First-principles data

| crystal | symmetry | case | functional | remark | result |
|---|---|---|---|---|---|
| the reaction Ru(EtCp)(dmpd)* → Ru(dmpd)* + (EtCp)* on Ru(0001) precovered with 0.6 dmpd per nm² | - | 1.59 nm² cell, dmpd: 2,4-dimethylpentadienyl | r2SCAN+rVV10//rev-vdW-DF2 | the same calculation in rev-vdW-DF2 missed its lab check on clean surfaces' barriers; any barrier to entering the layer is left out; DFT didn't follow the whole path; the saddle is mainly another motion than the bond's breaking | transition-state energy referenced to the vapor-phase reactant -0.30 eV |
| aqueous-phase attack of the H2PO4⁻ ion that cleaves the Si–N bond of Si(OH)3-NHSiH3 (a cluster representing silicon nitride) | - | 3 further explicit waters, etchant at 1 mol/L, associative path | r2SCAN-D4/SMD//B3LYP-D4 | this method missed its lab check | Gibbs energy change ΔG for forming the prereaction complex from the separated reactants at 25 °C -3.1 kJ mol⁻¹; Gibbs free energy difference ΔG at 25 °C of transition state 1 (Si-O formation accompanied by H transfer) with respect to the sum of the isolated reactants 53.9 kJ mol⁻¹; ΔGIM relative to the sum of the isolated reactants (adduct intermediate, T = 25 °C) -4.1 kJ mol⁻¹; Gibbs energy of the Si–N cleavage transition state (TS2) at 25 °C measured from the reactants at infinite separation 0.0 kJ mol⁻¹; ΔG of the product complex vs. separated reactants (25 °C) -38.0 kJ mol⁻¹ |
| bare Cu(111) | - | C atom (in CO; bonded to O, and to 3 Cu of the surface) of the adsorbed product of the step Mo(CO)6 → Mo(CO)5* + CO*, coverage 1.14 per nm² | PBEsol ΔSCF on r2SCAN+rVV10 geometries | not checked against measurements; the product may have lower forms | C 1s core-level shift (work function of the adsorbate-free surface added) with respect to C bound to O and Mo in gaseous molybdenum hexacarbonyl -2.73 eV |
| amorphous In-Ga-Zn oxide (In:Ga:Zn = 2:2:1) | - | O atom (bonded to 1 In and 2 Ga at 1.85 to 2.11 Å) (the higher in coupling of 2 such), defect-free, quenched sample 5 | DFT (r2SCAN) | such values missed their lab check; a learned potential made the glass | electric quadrupole coupling constant C_Q of the O-17 nucleus 6.09 MHz; electric field gradient asymmetry parameter 0.17 |
| TiN (titanium nitride) | Fm-3m | under a constant hydrostatic tension of 2 GPa, in tension along [100], other stresses relaxed, stress and strain counted from the hydrostatic state | RPBE | past the first instability in r2SCAN | true tensile stress at 10% strain 25.8 GPa; true tensile stress at 12.5% strain 26.9 GPa; true tensile stress at 15% strain 26.6 GPa; true tensile stress at 17.5% strain 25.6 GPa |
| isolated neutral Li–Mo atom pair | - | lowest electronic state found, relative to the separate atoms | scalar-relativistic Hartree-Fock | not checked against measurements | interatomic potential energy U(r) at r = 0.8 Å 70.43 eV; interatomic potential energy U(r) at r = 0.9 Å 46.13 eV; interatomic potential energy U(r) at r = 1 Å 30.70 eV; interatomic potential energy U(r) at r = 1.1 Å 21.02 eV; interatomic potential energy U(r) at r = 1.2 Å 14.92 eV; interatomic potential energy U(r) at r = 1.3 Å 11.19 eV |
| InGaZnO4 in a low-density amorphous state at 5.53 g/cm³ | - | Zn atom (bonded to 5 O; 3.85 Å from the defect) at interstitial H (charge +1; as a hydroxyl; nearest metals In at 2.6 Å, In at 2.7 Å, Zn at 2.8 Å, Zn at 3.0 Å and In at 3.1 Å) | LAK on r2SCAN geometries | such values missed their lab check; a learned potential made the glass | C_Q(⁶⁷Zn) -15.4 MHz |
| gas-phase electron-impact dissociative ionization e + CH2FCHF2 → CH2FCHF⁺ + F + 2e | - | parent molecule: 1,1,2-trifluoroethane | PBE0-D3(BJ)//ωB97X-D3(BJ) | - | 0 K thermochemical threshold energy 13.42 eV |
| heavily doped SiGe (F-43m) with 1.56% substitution of Ge by Ga ([Ga] = 3.7×10²⁰ cm⁻³) | - | ordered alloy, periodic array of neutral dopants, at the undoped r2SCAN lattice, no spin-orbit coupling | TASK on r2SCAN geometries | the same calculation in HSE06 missed its lab check | calculated hole-induced band gap change in the pristine host (jellium model, equal carrier density) 0.009 eV; optical effective mass of the undoped host with the same number of holes in a jellium background 0.273 m₀; unscreened plasmon energy of the undoped host at matched hole density in a homogeneous neutralizing background 1.36 eV |
| (101) face of alpha-cristobalite SiO2 carrying 4.9 hydroxyls per square nanometre as single silanols | - | intact adsorbed AlMe, coverage 0.61 per nm² | r2SCAN on r2SCAN+rVV10 geometries | - | adsorption-induced vacuum level shift ΔE_vac (relative to the surface without adsorbate) 0.17 eV |
| t-zirconia | - | gold interstitial (Au_i) | hybrid DFT (HSE06) | the guest may have taken a host atom's site; this charge state isn't settled | dNN(Au–O) at q = -1 2.40 Å |
| O dangling bond (backed by one Si) near the interface of SiO2 on Si(001) | - | 3.8 Å into the amorphous SiO2 from interface 1, total charge 0, reaction: O-H → bare O + H on a nearby anion | HISS + transition-state theory with a kT/h prefactor | one path at one site in one model; a route with other bond changes is lower; not checked against measurements | log10 of the ZPE-corrected forward rate constant in s⁻¹ at 125 °C -20.6; log10 of the ZPE-corrected forward rate constant in s⁻¹ at 400 °C -6.7; log10 of the backward rate constant in s⁻¹, including ZPE correction, at 125 °C 11.0; log10 of the backward rate constant in s⁻¹, including ZPE correction, at 400 °C 12.0 |
| Al5W | P6322 | vacancy-mediated Al self-diffusion jump, 2.81 Å jump with fractional vector 0.33, 0.67, 0, from the 2b Al site to the 2d Al site | DFT (r2SCAN) | not checked against measurements | forward hop barrier 0.49 eV; backward hop barrier 0.67 eV |
| Sb-doped Si3Ge (P-4m2, 1.5×10²¹ cm⁻³, 4.17% of Si sites substituted) | - | ordered alloy, periodic array of neutral dopants, site beside 2 Si and 2 Ge, at the undoped r2SCAN lattice, site symmetry mm2, no spin-orbit coupling | HSE06 on r2SCAN geometries | not checked against measurements; another form is close in energy, and other methods may prefer it | energy of the conduction valley at 0.33 of the way from Γ to Z relative to the band edge (undoped host) 0.180 eV; change on doping in the energy of the conduction valley at 0.33 of the way from Γ to Z relative to the band edge -0.005 eV |
| isolated neutral La–Hf atom pair | - | lowest electronic state found, relative to the separate atoms | scalar-relativistic CCSD(T) | not checked against measurements | interatomic potential energy U(r) at r = 0.4 Å 8581.6 eV; interatomic potential energy U(r) at r = 0.7 Å 1312.8 eV; interatomic potential energy U(r) at r = 0.8 Å 777.8 eV; interatomic potential energy U(r) at r = 0.9 Å 480.0 eV; interatomic potential energy U(r) at r = 1 Å 304.4 eV |
| reaction CH3NH* → CH2NH* + H* on Si-terminated ZrSi2(021) (axes c < a < b) | - | - | harmonic transition-state theory on rev-vdW-DF2 | this method missed its lab check on barriers | log₁₀ of the forward rate constant kf (s⁻¹) at 200 °C -0.4; log₁₀ of the forward rate constant kf (s⁻¹) at 300 °C 1.9; log₁₀ of the forward rate constant kf (s⁻¹) at 400 °C 3.5; log10 of the reverse rate constant in s⁻¹ at 300 °C, per site at unit coverages 5.8 |